{"formula": "SrAgZnSi2", "sg": "I-4m2", "xc": "hybrid DFT (HSE06)", "formation enthalpy [eV/atom]": -0.31}
{"formula": "cubic InCoRuSc", "sg": "F-43m, #216", "xc": "DFT (LDA)", "formation enthalpy [eV/atom]": -0.28}
{"formula": "rhombohedral Sn2AlLiO6", "sg": "R3, #146", "xc": "SevenNet-0+D3(BJ) (machine-learned potential)", "formation enthalpy [eV/atom]": -2.18}
{"formula": "monoclinic Mg2SiGeO6", "sg": "C2/m, #12", "xc": "DFT (r2SCAN)", "formation enthalpy [eV/atom]": -2.51}
{"formula": "monoclinic Zn2GeSeS3", "sg": "Cm, #8", "xc": "r²SCAN+SOC", "formation enthalpy [eV/atom]": -0.71}
{"formula": "ZrAg3", "sg": "P63/mmc", "xc": "DFT-PBEsol", "formation enthalpy [eV/atom]": 0.00}
{"formula": "trigonal Ga9NAs8", "sg": "P31m, #157", "xc": "DFT (LDA)", "remark": "doubtful: it includes the strain energy of another functional's geometry", "formation enthalpy [eV/atom]": -0.28}
{"formula": "Co5Ir", "sg": "C2/m", "xc": "MACE-MPA-0 (machine-learned potential)", "formation enthalpy [eV/atom]": 0.05}
{"formula": "cubic W2VHf", "sg": "F-43m, #216", "xc": "DFT (r2SCAN)", "formation enthalpy [eV/atom]": 0.09}
{"formula": "tetragonal PbSnHf4As6", "sg": "I-42m, #121", "xc": "DFT (LDA)", "formation enthalpy [eV/atom]": -0.58}
{"formula": "rhombohedral Au3Sr2Ge", "sg": "R-3m, #166", "xc": "PET-OMat-S (machine-learned potential)", "formation enthalpy [eV/atom]": -0.58}
{"formula": "monoclinic Fr6H2Br3Cl", "sg": "Cm, #8", "xc": "DFT (r2SCAN)", "formation enthalpy [eV/atom]": -1.43}